{"formula": "VNbO₄", "sg": "Cmmm", "xc": "AM05", "density of states within about 0.2 eV of the Fermi energy [states/eV per atom]": 0.615, "near-EF spin polarization [%]": 84.84, "highest spin moment of any atom [μB]": 1.556}
{"formula": "LiCu₄PAs₂", "sg": "P4/mmm", "case": "under an applied pressure of 12 GPa", "xc": "optB86b-vdW", "density of states within about 0.2 eV of the Fermi energy [states/eV per atom]": 0.306}